DFT results

Crystal; Symmetry; Theory; Remark; Result
Fr2I5P; #107; PBE0; -; "elastic constant C44 4.99 GPa; highest zone-centre vibration of the computed cell 338.0 cm⁻¹; Poisson's ratio (Hill average) 0.265; longitudinal speed of sound in a polycrystal 1.631 km/s; transverse speed of sound in a polycrystal 0.923 km/s; elastic Debye temperature 82.37 K"
NaLi3B2F10; C2/m; HSE06; -; volume 11.1 Å³/atom
palladium boride Pd2B; #58; HSE06; -; formation energy -0.39 eV/atom
C2HfMo3N4Zr2; #38; LDA; doubtful: it includes the strain energy of another functional's geometry; energy of mixing from Hf2ZrCN2 and Mo2ZrCN2 in the I4/mmm structure -6.153 meV/atom